[r²SCAN] monoclinic Pt₄Co₂Fe₃ (space group C2/m, #12), (100)-oriented surface, 7.9 Å thick film (remark: doubtful: it includes the strain energy of another functional's geometry): surface energy γ = 2.18 J/m2
[GGA-PBEsol] rhombohedral GaHgSbTe (space group R3m, #160), (112̄0)-oriented surface, 6.6 Å thick film: surface energy γ = 0.34 J/m2
[r²SCAN-L] tetragonal AuRu₄Sc₅ (space group P4/mmm, #123), (110)-oriented surface, 9.1 Å thick film (remark: doubtful: it includes the strain energy of another functional's geometry): surface energy γ = 1.80 J/m2
[GGA-PBEsol] trigonal GaNiTlF₆ (space group P312, #149), (112̄0)-oriented surface, 10.4 Å thick film: surface energy γ = 0.45 J/m2